First-principles data

| Crystal | Symmetry | Case | Functional | Result | measured |
|---|---|---|---|---|---|
| Sr2TiNbO6 | No. 123 | - | GGA-PBE | density 5.322 g/cm^3; average nearest-neighbor distance 2.148 Å; a-axis length 4.005 Å; c lattice constant 8.015 Å; mean bond length between the Ti site and its 6 nearest neighbours 2.000 Å | - |
| BiSb | No. 160 | - | r²SCAN | density 8.031 g/cm^3; average nearest-neighbor distance 3.002 Å; a-axis length 4.449 Å; c lattice constant 11.97 Å; shortest interatomic distance involving Bi 3.002 Å | BiSb (R-3m): density = 8.392 g/cm³ (284.15 K, specific gravity of Bi-Sb alloy) |
| NbCl5 | No. 14 | - | PBE+D3(BJ) | density 2.525 g/cm^3; average nearest-neighbor distance 2.293 Å; a-axis length 6.666 Å; b 12.01 Å; c lattice constant 10.06 Å; β angle of the conventional unit cell 118.0 degrees | NbCl5 (monoclinic, C2/m): density = 2.75 g/cm³ |
| Sc2GaN3 | P-6m2 | P3m1 order with 33% unlike pairs | GGA-PBEsol | density 4.486 g/cm^3; average nearest-neighbor distance 2.078 Å; a-axis length 3.599 Å; c lattice constant 13.31 Å | - |
| TiW | No. 221 | under biaxial strain of +1% in the (001) plane | GGA-PBEsol | density 12.35 g/cm^3; average nearest-neighbor distance 2.726 Å; shortest W–neighbor distance in the first coordination shell 2.726 Å; longest W–neighbour distance in the first coordination sphere 2.726 Å; (001) out-of-plane strain -1.334 % | - |
| ordered Ba0.5Sr0.5ZrS3 | No. 187 | - | GGA-PBEsol | density 4.157 g/cm^3; average nearest-neighbor distance 2.702 Å; a-axis length 6.714 Å; c lattice constant 6.137 Å; mean bond length between the Zr site and its 6 nearest neighbours 2.538 Å | - |
| Ni3GeS4O | No. 187 | - | GGA-PBE | density 4.664 g/cm^3; average nearest-neighbor distance 2.200 Å; a-axis length 6.790 Å; c lattice constant 3.503 Å; mean bond length between the Ni site and its 5 nearest neighbours 2.373 Å | - |
| NiRu3Si8 | No. 221 | - | LDA | density 5.741 g/cm^3; average nearest-neighbor distance 2.328 Å; a-axis length 5.536 Å; mean bond length between the Ru site and its 8 nearest neighbours 2.434 Å | - |
| TiNbAl2 | No. 166 | - | GGA-PBE | density 4.725 g/cm^3; average nearest-neighbor distance 2.877 Å; a-axis length 2.906 Å; c lattice constant 28.07 Å; mean bond length between the Nb site and its 12 nearest neighbours 2.895 Å | - |
| CaHg3 | No. 221 | - | r²SCAN | density 10.55 g/cm^3; average nearest-neighbor distance 3.293 Å; a-axis length 4.657 Å; mean bond length between the Ca site and its 12 nearest neighbours 3.293 Å | - |
| defect chalcopyrite ZnIn2Te4 | - | - | GGA-PBEsol | density 5.832 g/cm^3; average nearest-neighbor distance 2.696 Å; a-axis length 6.104 Å; c lattice constant 12.31 Å; mean bond length between the Zn site and its 4 nearest neighbours 2.650 Å | density = 5.83 g/cm³ (defect chalcopyrite), a = 6.11, c = 12.2 Å (defect chalcopyrite, 298 K) |
| Lu2PN | No. 123 | - | GGA-PBE | density 9.352 g/cm^3; average nearest-neighbor distance 2.592 Å; a-axis length 3.666 Å; c lattice constant 5.217 Å; mean bond length between the Lu site and its 6 nearest neighbours 2.598 Å | - |